Computed values

r²SCAN, of the electrons alone, at long wavelengths run on Li₄Al₂Ti₅Nb₄O₂₅ (space group P1) finished: double refraction = 0.127, RI = 2.170